Computed values

calcium- and zirconium-codoped wurtzite AlN, with 8.33% and 8.33% of cation sites occupied, respectively, film orientation (0001), +2% biaxial strain, single quasi-random Al₄₀Ca₄Zr₄N₄₈ supercell, mono-domain; LDA (remark: not checked against measurements); piezoelectric constant e33: 2.50 C/m²; piezoelectric constant e31: -0.63 C/m²; piezoelectric constant e15: -0.25 C/m²; piezoelectric constant e31,f of a clamped film: -1.95 C/m²
Zr-doped wurtzite GaN with Zr on 18.8% of cation sites and charge-compensating vacancies on 6.25% of cation sites, σ = 0, monodomain, single SQS configuration, Ga₃₆Zr₉N₄₈; LDA (remark: not checked against measurements); piezoelectric constant e33: 0.83 C/m²; piezoelectric constant e31: -0.25 C/m²; piezoelectric constant e15: -0.40 C/m²; piezoelectric constant e31,f of a clamped film: -0.54 C/m²
wurtzite GaN with 33.3% Sc on the cation sublattice, film orientation (0001), -1% biaxial strain, single quasi-random Ga₃₂Sc₁₆N₄₈ supercell, mono-domain; r²SCAN (remark: not checked against measurements); piezoelectric constant e33: 1.31 C/m²; piezoelectric constant e31: -0.56 C/m²; piezoelectric constant e15: -0.30 C/m²; piezoelectric constant e31,f of a clamped film: -1.20 C/m²
polar orthorhombic ZrO₂ (space group 29) with cation-site Yb at 6.25% and compensating O vacancies on 1.56% of the O sublattice, cell and ions relaxed to zero stress, single Zr₃₀Yb₂O₆₃ SQS cell, single-domain state, 1 along the long axis, 3 along P measured from the fluorite phase; r²SCAN (remark: not checked against measurements); piezoelectric constant e33: -1.25 C/m²; piezoelectric constant e31: -1.48 C/m²; piezoelectric constant e32: -1.71 C/m²; piezoelectric constant e15: -0.22 C/m²; piezoelectric constant e24: 0.71 C/m²
zinc- and titanium-codoped wurtzite AlN, with 8.33% and 8.33% of cation sites occupied, respectively, film orientation (0001), -3% biaxial strain, single quasi-random Al₄₀Zn₄Ti₄N₄₈ supercell, mono-domain; r2SCAN+rVV10 (remark: not checked against measurements); piezoelectric constant e33: 1.09 C/m²; piezoelectric constant e31: -0.76 C/m²; piezoelectric constant e15: -0.48 C/m²; piezoelectric constant e31,f of a clamped film: -1.08 C/m²
wurtzite GaN with compensating vacancies on 4.17% of the cation sites and compensating vacancies on 4.17% of the N sites, stress-free, Ga46N46 cell, single domain; r²SCAN (remark: not checked against measurements); piezoelectric constant e33: 0.53 C/m²; piezoelectric constant e31: -0.67 C/m²; piezoelectric constant e15: -0.27 C/m²; piezoelectric constant e31,f of a clamped film: -0.80 C/m²
o-HfO₂ (Pca2₁, polar), ε_biax = +1%, (101) film, monodomain, axes: 1 long, 3 along P (P = 0 in fluorite); GGA-PBEsol (remark: not checked against measurements); piezoelectric constant e33: -1.30 C/m²; piezoelectric constant e31: -1.75 C/m²; piezoelectric constant e32: -1.36 C/m²; piezoelectric constant e15: -0.26 C/m²; piezoelectric constant e24: 0.70 C/m²
zinc- and zirconium-codoped wurtzite AlN, with 16.7% and 16.7% of cation sites occupied, respectively, film orientation (0001), -3% biaxial strain, single quasi-random Al₃₂Zn₈Zr₈N₄₈ supercell, mono-domain; r2SCAN+rVV10 (remark: not checked against measurements); piezoelectric constant e33: 1.40 C/m²; piezoelectric constant e31: -0.81 C/m²; piezoelectric constant e15: -0.60 C/m²; piezoelectric constant e31,f of a clamped film: -1.34 C/m²